PBEsol predicts that the (010) surface plane of PdNiSi (palladium nickel silicide) [Amm2, orthorhombic] (thickness t = 22.5 Å) has a mean nearest-neighbour distance of 2.328 Å, a film thickness t from the outermost nuclear positions of 20.47 Å and a minimum nearest-neighbour distance of 2.231 Å.